Calculated properties

- Ba<sub>3</sub>SrTa<sub>2</sub>O<sub>9</sub> (#164), rhenium-on-tantalum substitution, 1 in 4: PBEsol total magnetic moment per cell 2 μ_B, max. atomic spin moment m<sub>s</sub> 0.876 μ_B
- La<sub>3</sub>Rh<sub>9</sub>P<sub>2</sub> (#164), neutral rhodium antisite on the phosphorus site, 28-atom cell: r2SCAN average outward breathing displacement of the defect's nearest neighbours 0.170 angstrom, displacement d<sub>max</sub> of the most displaced host atom 0.330 angstrom
- Fe<sub>2</sub>CoNi<sub>9</sub> (#123), aluminum-on-cobalt substitution, 1 in 4: r²SCAN+rVV10 electronic density of states near the Fermi level (within about 0.4 eV) 0.719 states/eV per atom, spin polarization near the Fermi level -60.67 %, total magnetic moment per cell 55.22 μ_B, max. atomic spin moment m<sub>s</sub> 3.180 μ_B
- HfAu<sub>5</sub> (#12): PBEsol electronic density of states near the Fermi level (within about 0.2 eV) 0.433 states/eV per atom